Computed values

Task: estimate the r²SCAN result for ZrNi2Si2 (space group I4/mmm, no. 139).
Answer: N(E) within ~0.4 eV of EF 0.575 states/eV per atom

Q: What does r²SCAN give for Zr4Cu6AlGa (space group Fmm2, no. 42)?
A: The calculated density is 7.405 g/cc, the mean nearest-neighbour distance is 2.612 angstrom, the average distance d_avg from Ga to the 3 nearest atoms is 2.506 angstrom and the average distance d_avg from Al to the 3 nearest atoms is 2.495 angstrom.